When ZnAu₂O₄ (space group I4₁/amd) is calculated with r²SCAN, the formation energy is -0.52 eV atom⁻¹.